r2SCAN+rVV10 run on In2GeSe4 (C2/m) finished: electron effective mass along a direction 3° from [100] = 0.13 m_e, electron effective mass along the b axis = 0.30 m_e, effective mass of electrons at an angle of 3° to the normal of the ab plane = 0.35 m_e
r2SCAN+rVV10 run on C12H12B2N4 (P21/c) finished: electron eff. mass (14° off the (100) normal) = 2.6 m_e, effective mass mn* for electrons 14° away from the c axis = 9.4 m_e, electron effective mass along the b axis = 27 m_e
r2SCAN+rVV10 run on BaIn₂Te₄ (Cccm) finished: a-axis electron effective mass = 0.26 m_e, electron m* (∥ c) = 0.29 m_e, electron effective mass along the b axis = 0.32 m_e
r2SCAN run on NaMnTiS₃ (P1̄) finished: electron effective mass along the b axis = 0.45 m_e, electron effective mass at 9° from [101̄] = 9.8 m_e, electron effective mass at 26° from [11̄1] = 10 m_e
r2SCAN run on CsAgAc₂F₈ (P2/m) finished: electron eff. mass (2° off the (100) normal) = 0.70 m_e, electron effective mass along the b axis = 0.72 m_e, effective mass mn* for electrons 2° away from the c axis = 0.81 m_e
r2SCAN run on K₃Lu(PO₄)₂ (P3̄) finished: electron effective mass in the ab plane = 0.49 m_e, electron m* (∥ c) = 0.51 m_e
r2SCAN+rVV10 run on C₅H₁₁NO₅ (Cc) finished: electron eff. mass (12° off the (100) normal) = 5.1 m_e, effective mass mn* for electrons 12° away from the c axis = 8.5 m_e, electron effective mass along the b axis = 12 m_e
r2SCAN run on ZnBeS₂ (P3m1) finished: electron effective mass in the ab plane = 0.47 m_e, electron m* (∥ c) = 0.69 m_e
r2SCAN+rVV10 run on Fr₂PuBr₆ (P3̄m1) finished: electron m* (∥ c) = 8.1 m_e
r2SCAN+rVV10 run on C₁₀H₁₆Ag₂I₄N₄ (P1̄) finished: electron eff. mass (4° off the (100) normal) = 1.2 m_e, electron effective mass at 7° from [011] = 3.1 m_e, electron effective mass at 22° from [011̄] = 6.3 m_e
r2SCAN+rVV10 run on LiAgAl₂Te₄ (I4̄) finished: electron effective mass in the ab plane = 0.24 m_e, electron m* (∥ c) = 0.64 m_e
r2SCAN+rVV10 run on Br (Cmce) finished: electron m* (∥ c) = 1.2 m_e, electron effective mass along the b axis = 2.2 m_e, a-axis electron effective mass = 24 m_e